{"compound": "initially clean Ge(100)-p(2×2) with buckled dimers after adsorption of 0.8 S atoms per nm²", "system": "reaction 1/2 S2(g) → S(surface), A = 1.28 nm² per surface cell", "method": "rev-vdW-DF2//r2SCAN+rVV10", "remark": "r2SCAN+rVV10 missed its lab check on metals", "mean differential reaction energy over the range from zero to this coverage [eV]": -1.41}
{"compound": "initially bare Pd(111), after adsorbing 7.6 F per nm²", "system": "reaction F(g) → F(surface), 0.79 nm² cell", "method": "RPBE//r2SCAN+rVV10", "remark": "r2SCAN+rVV10 missed its lab check; a rebuilt layer, which a real surface needn't reach; its electronic state is in doubt; r2SCAN+rVV10's magnetism here may be an artefact", "mean differential reaction energy over the range from zero to this coverage [eV]": -2.73}
{"compound": "diamond(100)-(2×1), with one H on each dimer atom, after replacing 15.8 H per nm² by F", "system": "reaction H(surface) + HF(g) → F(surface) + H2(g), 1.01 nm² cell", "method": "RPBE//r2SCAN+rVV10", "remark": "r2SCAN+rVV10 missed its lab check on metals", "mean differential reaction energy over the range from zero to this coverage [eV]": 1.24, "mean reaction energy between 11.9 nm⁻² and this coverage [eV]": 1.64}
{"compound": "rearranged form of hydroxylated tetragonal SrTiO3(001), SrO-ended, with OH that bridge two Sr and lattice OH, after replacing 6.6 OH per nm² by F", "system": "reaction OH(surface) + HF(g) → F(surface) + H2O(g), 1.21 nm² cell", "method": "r2SCAN+rVV10", "remark": "not checked against measurements", "mean differential reaction energy over the range from zero to this coverage [eV]": -0.62, "mean reaction energy between 5.0 nm⁻² and this coverage [eV]": -0.47}
{"compound": "hydroxylated monoclinic ZrO2(001), with 7.5 bridging OH per nm², after replacing 1.9 OH per nm² by F", "system": "reaction OH(surface) + HF(g) → F(surface) + H2O(g), 1.07 nm² cell", "method": "RPBE//r2SCAN+rVV10", "remark": "not checked against measurements", "mean differential reaction energy over the range from zero to this coverage [eV]": -0.58, "mean reaction energy between 0.9 nm⁻² and this coverage [eV]": -0.58}
{"compound": "β-Si3N4(10-10) with 4.5 NH2 and 4.5 NH per nm², in which F has replaced 1.5 NH2 per nm²", "system": "reaction NH2(surface) + 1/2 F2(g) → F(surface) + 1/2 N2(g) + H2(g), A = 1.32 nm² per surface cell", "method": "r2SCAN+rVV10", "remark": "not checked against measurements", "mean differential reaction energy over the range from zero to this coverage [eV]": -2.97}